First-principles data

Calculations on a neutral native O interstitial in SnAl2Sr3O9 (No. 164) (45-site supercell) with GGA-PBEsol yield a D(E) averaged from about 0.4 eV below to about 0.4 eV above EF of 0.571 states/eV per atom.

Calculations on Au on the Hg site in HgCu2GeSe2Te2 (No. 5) (1 of 4 replaced) with r²SCAN yield a D(E) averaged from about 0.4 eV below to about 0.4 eV above EF of 0.272 states/eV per atom.

Calculations on WTi3Si8 (No. 21) with LDA (VWN) yield a D(E) averaged from about 0.4 eV below to about 0.4 eV above EF of 0.345 states/eV per atom.

With r²SCAN, we obtain for a neutral Ga vacancy in Au4GaSnSb2 (I4/mmm) (32-atom cell) a D(E) averaged from about 0.4 eV below to about 0.4 eV above EF of 0.433 states/eV per atom.

With GGA-PBEsol, we obtain for Co on the Cu site in CuAg7 (No. 225) (1 of 4 replaced) a D(E) averaged from about 0.4 eV below to about 0.4 eV above EF of 0.358 states/eV per atom, a spin polarization near EF of -22.95 %, a net spin magnetization integrated over the cell of 1.739 Bohr magnetons and a largest atomic spin magnetic moment of 1.778 Bohr magnetons.

With HSE, we obtain for W7V (No. 123) a D(E) averaged from about 0.4 eV below to about 0.4 eV above EF of 0.303 states/eV per atom.

With AM05, we obtain for La2Pt3InGe4 (P-4m2) a D(E) averaged from about 0.4 eV below to about 0.4 eV above EF of 0.342 states/eV per atom.

Calculations on Sc on the Cu site in AlCuPt2 (No. 123) (1 of 8 replaced) with HSE yield a D(E) averaged from about 0.4 eV below to about 0.4 eV above EF of 0.205 states/eV per atom.

Calculations on neutral Y on the Ru site (site 2 of 2) in AuRu2Y5 (No. 69) (32-site supercell) with MS1 yield a D(E) averaged from about 0.4 eV below to about 0.4 eV above EF of 0.886 states/eV per atom.

Calculations on Sr on the Sc site in IrSc2O6 (No. 136) (1 of 8 replaced) with GGA-PBEsol yield a D(E) averaged from about 0.4 eV below to about 0.4 eV above EF of 0.623 states/eV per atom.

Calculations on a neutral Sn vacancy (site 3 of 3) in Sn4InPd3La2 (No. 115) (30-site supercell) with HISS yield a D(E) averaged from about 0.4 eV below to about 0.4 eV above EF of 0.359 states/eV per atom.

Calculations on In on the Pb site (site 2 of 2) in Pb6Se5 (No. 12) (1 of 18 replaced) with GGA-PBEsol yield a D(E) averaged from about 0.4 eV below to about 0.4 eV above EF of 0.252 states/eV per atom.

Calculations on La substituting for Ba in BaMgAu (P-6m2) (1 in 8) with r2SCAN+SOC yield a D(E) averaged from about 0.4 eV below to about 0.4 eV above EF of 0.717 states/eV per atom.

Calculations on Pd on the Cu site in CuO (No. 131) (with 5% palladium) with BEEF-vdW yield a D(E) averaged from about 0.4 eV below to about 0.4 eV above EF of 0.567 states/eV per atom.

With HSE, we obtain for Sc2AsSb (P4/mmm) a D(E) averaged from about 0.4 eV below to about 0.4 eV above EF of 0.096 states/eV per atom.

Calculations on In on the Ga site in Al3Ga2Ba3 (No. 194) (1 of 8 replaced) with r²SCAN yield a D(E) averaged from about 0.4 eV below to about 0.4 eV above EF of 0.405 states/eV per atom.

With GGA-PBEsol, we obtain for Li2GeZrSe4 (No. 10) a D(E) averaged from about 0.4 eV below to about 0.4 eV above EF of 0.115 states/eV per atom.

Calculations on Pt2Si (No. 157) with r2SCAN-L yield a D(E) averaged from about 0.4 eV below to about 0.4 eV above EF of 0.192 states/eV per atom.

Calculations on YSnSi (Fdd2) with HSE yield a D(E) averaged from about 0.4 eV below to about 0.4 eV above EF of 0.349 states/eV per atom.

Calculations on Ni6CoFe2Mn (No. 11) with r²SCAN yield a D(E) averaged from about 0.4 eV below to about 0.4 eV above EF of 0.571 states/eV per atom, a spin polarization near EF of -43.84 %, a largest atomic spin magnetic moment of 3.611 Bohr magnetons and a MnFe3Ni6–MnCo3Ni6 mixing energy (P21/m endmembers as reference) of -23.27 meV/atom.

Calculations on a neutral Pt vacancy (next to 4 Se and 2 Te) in Pt2Se3Te (No. 6) (24-site supercell) with HSE06+D3(BJ) (remark: doubtful: the cell, or its vacuum, may be too small for this result) yield a D(E) averaged from about 0.4 eV below to about 0.4 eV above EF of 0.252 states/eV per atom.

With HSE, we obtain for Si on the Ga site (next to 12 Ga) in Ga7Ag (No. 225) (1 of 28 replaced) (remark: doubtful) a D(E) averaged from about 0.4 eV below to about 0.4 eV above EF of 0.363 states/eV per atom.

With BEEF-vdW, we obtain for Sb on the Al site in Cu2Sb-type AlMnGe (1 of 8 replaced) a D(E) averaged from about 0.4 eV below to about 0.4 eV above EF of 0.569 states/eV per atom, a spin polarization near EF of 0.35 %, a net spin magnetization integrated over the cell of 18.39 Bohr magnetons and a largest atomic spin magnetic moment of 2.440 Bohr magnetons.

Calculations on Pt on the Ir site (site 2 of 2) in Al2CuIr2CrZr2 (No. 115) (1 of 8 replaced) with r²SCAN yield a D(E) averaged from about 0.4 eV below to about 0.4 eV above EF of 0.351 states/eV per atom, a spin polarization near EF of 51.68 %, a net spin magnetization integrated over the cell of 13 Bohr magnetons and a largest atomic spin magnetic moment of 3.409 Bohr magnetons.